Computed values

α-AlF3(01-12) with one extra AlF3 formula unit, reaction Al(NH3)* + NH3(g) → Al(NH3)2* at the added Al atom (originally bonded to 5 F), 1.92 nm² cell / r²SCAN+rVV10 (remark: not checked against measurements; a state may be metastable) / reaction energy for uptake of the ligand: -1.86 eV
bare α-Al2O3(0001), reaction Al(acnac)2* + Hacnac(g) → Al(acnac)3* + H* (on O) (acnac = 4-iminopent-2-en-2-olate) at a top Al atom (originally bonded to 3 O), 1.37 nm² cell / rev-vdW-DF2//r²SCAN+rVV10 (remark: not checked against measurements; a state may be metastable; crowded by its periodic images) / reaction energy for uptake of the ligand: -1.69 eV
chlorinated m-HfO2(-111) with 9.2 Cl/nm², reaction Hf(N2H4)* + N2H4(g) → Hf(N2H4)2* at a top Hf atom (originally bonded to 4 O and 3 Cl), 1.31 nm² cell / HSE06-D3(BJ)//r²SCAN+rVV10 (remark: not checked against measurements; includes the strain of a crowded layer; may include a rearrangement of the surface) / reaction energy for uptake of the ligand: -1.07 eV
β-ZrF4 (100) surface, reaction Zr(OCH3)* + F* + Si(CH3)3(OCH3)(g) → Zr(OCH3)2* + SiF(CH3)3(g) at a top Zr atom (originally bonded to 6 F), 1.54 nm² cell / ωB97M-V//r²SCAN+rVV10 (remark: not checked against measurements; a state may be metastable) / reaction energy for uptake of the ligand: -0.25 eV